{"compound": "monoclinic Cu2Ru3TaTi4", "space_group": "Cm, no. 8", "system": "Ru_{Ti}^{0} (site 3 of 4), relative to the pure elements, supercell of 30 atoms", "method": "r2SCAN meta-GGA", "ΔE_f [eV]": 1.33}
{"compound": "tetragonal AgF4La", "space_group": "P4/mmm, no. 123", "system": "(101) surface, thickness t = 13.2 Å", "method": "r2SCAN+D3(BJ)", "surface energy per unit area [J/m2]": 0.54}
{"compound": "tetragonal Pd2Ti", "space_group": "I4/mmm, no. 139", "system": "Pb_{Pd}, 1 in every 18 substituted", "method": "HSE06 hybrid DFT", "remark": "doubtful: it includes the strain energy of another functional's geometry", "energy of substitution [eV]": 0.49}
{"compound": "tetragonal Fe3Mn2Ni3Pt2", "space_group": "P4mm, no. 99", "method": "HSE06 hybrid DFT", "remark": "not the ground state", "density of states N(E) averaged over approximately E_F ± 0.2 eV [states/eV per atom]": 0.265, "DOS spin polarization near E_F [%]": -14.88, "maximum local spin moment [Bohr magnetons]": 4.297}
{"compound": "tetragonal AsPd5V", "space_group": "P4/mmm, no. 123", "system": "Ag_{Pd} (11-fold site), 1 in every 20 substituted", "method": "r2SCAN meta-GGA", "lattice parameter a [angstrom]": 3.960, "c [angstrom]": 6.983, "mean dopant–neighbour distance over the 11 closest atoms [angstrom]": 2.791, "relative change in mean atomic volume [%]": 0.919}
{"compound": "H2CuSe2O6", "space_group": "P21/c", "system": "Li substituting for Cu, 1 in 4", "method": "DFT (PBEsol)", "remark": "not the ground state", "cell spin magnetic moment [Bohr magnetons]": 2, "maximum local spin moment [Bohr magnetons]": 0.469}
{"compound": "trigonal Ca2Cl2Te", "space_group": "P-3m1, no. 164", "system": "Sb_{Te}, 1 in every 6 substituted", "method": "r2SCAN meta-GGA", "energy of substitution [eV]": 2.58}
{"compound": "orthorhombic tungsten disulphide", "space_group": "Pmn21, no. 31", "experiment": "WS2 (2H, P63/mmc): band gap = 1.35 eV (bulk)", "method": "r2SCAN+rVV10", "computed E_g [eV]": 0.00}